First-principles data

compound & method & result \\
\hline
TiN/HfO$_2$ (2.75 nm)/SiO$_2$ (0.4 nm) stack with 2 Sc in the cap plane, 3 vacancies in the oxygen plane and 4 vacancies in the contact plane & r2SCAN & gate threshold voltage 0.582 V; log₁₀ of the gate dielectric leakage -8.24 A/cm²; channel charge per unit area 1.80 10¹²/cm²; metal gate EWF 4.79 eV \\
TiC/HfO$_2$ (1.8 nm)/SiO$_2$ (0.7 nm) gate stack with 3 N in the oxygen plane, 4 Hf in the contact plane and 2 N in the second plane & r2SCAN & gate threshold voltage -0.698 V; log₁₀ of the gate dielectric leakage 0.389 A/cm²; channel charge per unit area 23.3 10¹²/cm²; metal gate EWF 3.51 eV \\
MoC on 1.8 nm HfO2 and 0.7 nm SiO2, cap plane with 1 Al, oxygen plane with 2 N & drift-diffusion with the PBEsol barrier (HSE06 oxide band edges) & gate threshold voltage 0.0591 V; channel charge per unit area 10.1 10¹²/cm² \\